Calculated properties

Σ61 (650)[001] symmetric tilt grain boundary in fcc Al
functional: r2SCAN
remark: not checked against measurements
work of separation relative to the crystal's relaxed free surfaces: 1.83 J/m2
work of cohesion of the perfect crystal across the grain-boundary planes: 2.25 J/m2